## low-density amorphous InGaZnO<sub>4</sub> (5.53 g/cm³), O atom (bonded to 1 Ga and 2 Zn; to 1 Ga and 3 Zn without the defect; 2.86 Å from the defect) at interstitial H (charge -1; as a hydroxyl; nearest metals Zn at 2.3 Å, Zn at 2.4 Å, Ga at 3.0 Å, In at 3.0 Å and Zn at 3.0 Å)
LAK on r²SCAN geometries results
remark: such values missed their lab check; a learned potential made the glass; metals trap two of the electrons, and in HSE06 such forms are almost never as stable as charge +1; includes a lasting rearrangement of the glass
¹⁷O quadrupolar coupling constant C_Q: 4.44 MHz